Relaxed structures from a DFT study of these cases:
- bulk wurtzite GaN; stress-free
- bulk rock-salt VN; stress-free
- a shorted capacitor of wurtzite GaN (0001) between N-ended VN(111) electrodes; 8 cation planes thick, rock-salt VN strained to fit the film, abrupt single-domain model

They can include metastable forms, forms that only their symmetry keeps from distorting, and reference structures, such as a clean host or a free molecule. Many lattices were held, and may come from another functional. Learned potentials proposed many of the starting structures, and made any amorphous part.

A periodic stack of film and electrode (56 Ga, 101 N and 36 V atoms), relaxed in r2SCAN+rVV10 with its third lattice vector free:
193
Lattice="-1.5906 8.2652 0 -7.9532 2.7551 0 1.2703 0.7131 32.7042" pbc="T T T"
Ga -6.386 5.608 -0.001
Ga -3.313 5.561 0
Ga -4.846 8.264 0.149
Ga -7.988 8.281 0.161
N -4.818 2.768 1.874
N -1.619 2.785 1.854
N -1.609 8.277 1.922
N -6.407 5.506 1.958
N -3.222 5.53 1.951
N -8.003 8.292 2.068
N -4.8 8.296 2.068
Ga -3.212 3.679 2.537
Ga -1.605 0.971 2.575
Ga -6.381 3.68 2.585
Ga -8.002 6.425 2.597
Ga -4.816 6.433 2.61
Ga -1.652 6.45 2.624
Ga -6.4 9.226 2.627
N -1.61 0.944 4.529
N -6.392 3.68 4.532
N -3.216 3.682 4.504
N -7.993 6.437 4.544
N -4.813 6.436 4.554
N -1.64 6.451 4.559
N -6.398 9.21 4.566
Ga -4.799 2.777 5.189
Ga -1.632 2.772 5.182
Ga -6.403 5.518 5.182
Ga -3.224 5.514 5.18
Ga -7.993 8.28 5.178
Ga -4.798 8.283 5.169
Ga -1.623 8.287 5.188
N -4.807 2.772 7.132
N -1.633 2.768 7.128
N -6.403 5.518 7.127
N -3.221 5.517 7.126
N -7.993 8.276 7.126
N -4.806 8.278 7.12
N -1.628 8.279 7.131
Ga -1.63 0.93 7.768
Ga -6.4 3.685 7.772
Ga -3.218 3.687 7.776
Ga -7.991 6.439 7.765
Ga -4.812 6.44 7.761
Ga -1.631 6.438 7.765
Ga -6.4 9.194 7.76
N -1.63 0.926 9.714
N -6.403 3.682 9.715
N -3.221 3.682 9.72
N -7.995 6.434 9.711
N -4.814 6.437 9.709
N -1.631 6.436 9.714
N -6.403 9.19 9.709
Ga -4.812 8.272 10.35
Ga -4.814 2.761 10.352
Ga -1.631 2.762 10.358
Ga -6.405 5.519 10.353
Ga -3.224 5.522 10.356
Ga -7.993 8.27 10.351
Ga -1.63 8.273 10.356
N -4.817 2.757 12.299
N -1.635 2.759 12.304
N -6.407 5.514 12.3
N -3.232 5.518 12.303
N -7.998 8.262 12.3
N -4.817 8.268 12.297
N -1.63 8.271 12.303
Ga -6.4 3.681 12.947
Ga -3.229 3.678 12.939
Ga -7.996 6.425 12.949
Ga -4.824 6.434 12.948
Ga -1.635 6.431 12.935
Ga -6.409 9.185 12.937
Ga -3.226 9.185 12.939
N -6.396 3.683 14.898
N -3.235 3.68 14.882
N -8 6.415 14.902
N -4.834 6.44 14.901
N -1.638 6.431 14.877
N -6.41 9.181 14.88
N -3.225 9.185 14.882
Ga -4.813 2.744 15.536
Ga -1.656 2.755 15.527
Ga -3.237 5.52 15.516
Ga -8.001 8.261 15.513
Ga -4.816 8.282 15.535
Ga -1.628 8.272 15.514
Ga -6.408 5.509 15.574
N -8.008 8.254 17.449
N -1.614 8.266 17.448
N -4.802 2.714 17.476
N -1.695 2.752 17.471
N -3.248 5.539 17.452
N -4.796 8.309 17.484
N -6.414 5.511 17.564
Ga -0.125 3.68 18.112
Ga -1.639 6.429 18.062
Ga -3.177 9.189 18.148
Ga -6.381 3.609 18.169
Ga -3.285 3.715 18.155
Ga -4.791 6.498 18.156
Ga -6.406 9.143 18.18
N -7.648 11.036 19.948
N -1.091 3.657 19.959
N -3.811 4.414 19.976
N -1.705 6.372 19.975
N -4.421 7.158 20.029
N -6.961 8.242 19.989
N -2.386 9.117 20.037
N -4.927 10.019 20.013
N -6.501 5.41 20.186
V -1.801 2.209 20.826
V -4.749 5.601 20.973
V -7.429 6.684 20.951
V -7.988 9.493 21.017
V -4.535 2.84 21.101
V -2.79 7.424 21.088
V -7.197 3.863 21.218
V -2.209 4.906 21.165
V -5.444 8.523 21.249
N -0.22 2.355 22.328
N -2.774 3.238 22.299
N -5.461 4.169 22.34
N -3.853 8.817 22.341
N -0.675 5.124 22.35
N -3.416 5.964 22.368
N -6.016 6.929 22.357
N -1.193 7.844 22.357
N -6.557 9.623 22.432
V -6.61 5.481 23.548
V -1.868 6.434 23.482
V -4.385 7.27 23.544
V -2.405 8.966 23.538
V -4.984 10.132 23.545
V -1.074 3.528 23.551
V -3.912 4.274 23.577
V -7.178 7.944 23.608
V -7.395 10.937 23.567
N -7.075 3.822 24.705
N -2.281 4.771 24.719
N -5.49 8.429 24.72
N -1.774 2.014 24.769
N -4.943 5.667 24.783
N -2.85 7.492 24.849
N -8.152 9.351 24.793
N -4.429 2.914 24.93
N -7.584 6.572 24.92
V -0.131 2.217 26.034
V -2.836 3.297 26.043
V -3.93 8.709 25.996
V -5.618 4.234 26.082
V -0.861 5.16 26.099
V -3.409 5.774 26.099
V -5.836 6.94 26.095
V -1.079 7.883 26.088
V -6.552 9.459 26.076
N -1.236 3.545 27.115
N -7.081 8.113 27.147
N -2.296 9.063 27.129
N -1.778 6.295 27.161
N -4.391 7.171 27.21
N -4.937 9.937 27.153
N -7.604 10.827 27.175
N -3.982 4.43 27.288
N -6.5 5.375 27.26
V -2.792 7.5 28.137
V -4.442 2.783 28.171
V 0.4 3.845 28.223
V -1.805 2.155 28.371
V -4.889 5.506 29.11
N -0.178 2.424 29.447
N -2.882 3.23 29.397
N -5.925 7.03 29.416
N -3.227 6.068 29.525
N -1.199 7.989 29.496
N -0.594 5.117 29.616
N -3.751 8.846 29.568
N -6.436 9.707 29.646
V -2.235 4.695 30.116
V -0.174 6.783 30.19
V -2.159 9.281 30.321
V -5.423 8.392 30.391
N -5.191 4.626 30.551
N -5.151 4.407 31.886
N -2.004 4.425 32.015
N -0.374 1.613 32.13
N -0.347 7.099 32.08
N -3.566 7.232 32.136
N -6.638 7.274 32.051
N -5.139 9.787 32.131
Ga -0.287 3.544 32.535
Ga -3.518 3.358 32.596
Ga -0.367 8.956 32.696
